Calculations on the band of the antisymmetric C-H stretch of CH3 bonded to Si (6 modes per cell) at the reacting site before the step O-SiMe3* + AlMe3 → O-AlMe2* + SiMe4 (earlier: SiMe3(NMe2) binds at O-H and loses NMe2 as HNMe2) on hydroxylated (101) face of α-cristobalite SiO2 with 4.9 OH nm⁻² present as single silanols (1.6 nm² surface cell) with r2SCAN+rVV10 (remark: such values missed their lab check in r2SCAN+rVV10) yield a harmonic wavenumber of the band's lowest mode of 3089 cm-1, a harmonic wavenumber of the band's highest mode of 3098 cm-1, a harmonic wavenumber (as seen by a field normal to the surface) of 3097 cm-1 and a harmonic wavenumber (as seen by a field parallel to the surface) of 3091 cm-1.